DFT results

We ran HISS on Hf on In's site next to a vacancy of O in InGaZnO4 (space group P2/m) (with its cations ordered, on the In site with 6 O neighbours at a mean 2.19 Å and the O site with 3 In + 1 Zn neighbours at a mean 2.12 Å, net spin 1 μB at charge +2 and 0 μB at charge +1, in a metastable form at charge +2) (remark: one charge is never the lowest (negative U); the pair isn't bound at some charges; this method missed its lab check) and found that its ε(2+/+) − E_v is 2.91 eV and its E_c − ε(2+/+) is 1.14 eV.